## Ba2FeCu3Ga10 (Cm), at p = 2.5 GPa
r²SCAN results
density of states within about 0.4 eV of the Fermi level: 0.351 states/eV per atom

## NbSn3S3Se5 (Pm)
LDA results
density of states within about 0.4 eV of the Fermi level: 0.228 states/eV per atom

## In3S4 (Fd-3m), +2% biaxial strain in the (001) plane
MS2 results
density of states within about 0.4 eV of the Fermi level: 0.328 states/eV per atom

## MgHg2Hf3Ti3Ag3 (Cmm2), [010] axis strained uniaxially by +1%
PBEsol results
density of states within about 0.4 eV of the Fermi level: 0.630 states/eV per atom
energy relative to the unstrained cell: 0.303 meV/atom
uniaxial stress, positive in tension: 0.730 GPa

## Ti3Ni4Ge4 (Immm), ε_biax = -0.5% in the (001) plane
r²SCAN results
density of states within about 0.4 eV of the Fermi level: 0.548 states/eV per atom
energy relative to the unstrained cell: 0.831 meV/atom
mean in-plane stress, positive in tension: -1.656 GPa

## MnRh2SeO8 (P2/m), in the MnRh2TeO8 lattice
r²SCAN results
density of states within about 0.4 eV of the Fermi level: 0.422 states/eV per atom
spin polarisation near the Fermi level: 5.03 %
largest spin moment on one atom: 2.729 μB

## Nb3AlN2 (P63/mmc), ε_biax = -3% in the (0001) plane
r²SCAN results
density of states within about 0.4 eV of the Fermi level: 0.546 states/eV per atom
energy relative to the unstrained cell: 1.444 meV/atom
mean in-plane stress, positive in tension: 0.143 GPa

## Ag4CuAuBi2Te8 (I-4m2)
r²SCAN results
density of states within about 0.4 eV of the Fermi level: 0.575 states/eV per atom

## indium antimonide (Pmna), [001] axis strained uniaxially by +3%
r²SCAN results
density of states within about 0.4 eV of the Fermi level: 0.522 states/eV per atom
uniaxial stress, positive in tension: 2.080 GPa

## SrCaMgGa7 (P-4m2)
LDA results
remark: doubtful
density of states within about 0.4 eV of the Fermi level: 0.247 states/eV per atom

## La2RhIn8 (P4/mmm)
PBEsol results
density of states within about 0.4 eV of the Fermi level: 0.417 states/eV per atom

## In8Ga3 (C2/m)
optB88-vdW results
remark: doubtful: the k-mesh, or the interpolation on it, may be too coarse
density of states within about 0.4 eV of the Fermi level: 0.420 states/eV per atom

## YNi4Si6 (I-42m)
vdW-DF-cx results
density of states within about 0.4 eV of the Fermi level: 0.404 states/eV per atom

## Ca3Cu7MgZn (R-3m), R-3m configuration, 100% heteroatomic pairs
PBEsol results
density of states within about 0.4 eV of the Fermi level: 0.480 states/eV per atom
shear modulus (Hill average): 26.44 GPa
Young's modulus (Hill average): 71.01 GPa
highest zone-centre vibration of the computed cell: 312.0 cm⁻¹
energy relative to the R3m order: 0.522 meV/atom
Poisson's ratio (Hill average): 0.343

## Pt4Au2Se3S3 (P3m1)
LDA results
density of states within about 0.4 eV of the Fermi level: 0.325 states/eV per atom

## In6BP2Sb5 (R3m)
PBEsol results
density of states within about 0.4 eV of the Fermi level: 0.122 states/eV per atom

## Ir7Ni5 (Pmm2), in the Co7Ni5 lattice
N12 results
density of states within about 0.4 eV of the Fermi level: 1.105 states/eV per atom

## HfNb3In2 (P1)
r²SCAN results
density of states within about 0.4 eV of the Fermi level: 0.727 states/eV per atom

## Mg2Au10AlGa (P-4m2)
PBEsol results
density of states within about 0.4 eV of the Fermi level: 0.309 states/eV per atom

## vanadium(III) fluoride (Pm-3m), up-up-down-down spin configuration
AM05 results
density of states within about 0.4 eV of the Fermi level: 0.636 states/eV per atom
largest spin moment on one atom: 1.547 μB
energy relative to the parallel start: 17.32 meV per V atom

## TiRuSi (Pnma), [010] axis strained uniaxially by -1%
mBEEF results
remark: doubtful: the average over energy may be far from the value at the Fermi level itself, and can even change the other way
density of states within about 0.4 eV of the Fermi level: 0.454 states/eV per atom

## Au5Cu4Ge2Sb (P3m1)
HSE06 results
density of states within about 0.4 eV of the Fermi level: 0.279 states/eV per atom

## orthorhombic strontium molybdate(IV)
HSE03 results
density of states within about 0.4 eV of the Fermi level: 0.323 states/eV per atom

## Zr2TiTaS8 (P-3m1), in the Zr2TiVS8 lattice
HSE06+D3(BJ) results
density of states within about 0.4 eV of the Fermi level: 0.224 states/eV per atom